Task: estimate the DFT-r2SCAN result for GaNb2Si (space group P63/mmc) (remark: doubtful).
Answer: unit-cell edge length c 12.96 angstrom

Q: What does DFT-r2SCAN give for In3MgBa (space group I-4m2) (uniaxially strained by +0.75% along [100])?
A: The unit-cell edge length c is 12.57 angstrom, the density is 5.681 g/cc, the average nearest-neighbor distance ⟨dNN⟩ is 3.076 angstrom, the minimum distance from In to its nearest neighbors is 2.872 angstrom and the maximum distance from In to its first-shell neighbors is 2.973 angstrom.